DFT (LDA) predicts that KSrBi in P4/nmm (remark: doubtful) has a reciprocal of the direction-averaged inverse hole effective mass of 1.102 m₀.